Simulation summary

Compound & Case & Theory & Remark & Result \\
\hline
4H-SiC & Pt$_\text{Si}$, 2b site, CN = 4 (C), d$_{avg}$ = 1.89 Å & HSE06 hybrid DFT & - & zero phonon line (hole capture at charge -1) 1.68 eV; relaxation energy (hole capture at charge -1) 0.29 eV; mean phonon energy (hole capture at charge -1) 89 meV; lower bound on the Huang Rhys factor (hole capture at charge -1) 3.3; classical barrier to nonradiative capture (hole capture at charge -1) 1.64 eV; emission peak if radiative (hole capture at charge -1) 1.38 eV \\
CH-covered Hf/N-terminated HfN(100) & supercell area of 1.03 nm² & RPBE//rev-vdW-DF2 & not checked against measurements; the program warned about an electronic state & mean formation energy per adsorbate (1.0 per nm², against CH4(g) and H2(g)) 2.53 eV; mean formation energy per adsorbate (5.8 per nm², against CH4(g) and H2(g)) 2.41 eV; mean formation energy per adsorbate (7.8 per nm², against CH4(g) and H2(g)) 2.39 eV; mean formation energy per adsorbate (8.8 per nm², against CH4(g) and H2(g)) 2.47 eV; mean formation energy per adsorbate (9.7 per nm², against CH4(g) and H2(g)) 2.60 eV \\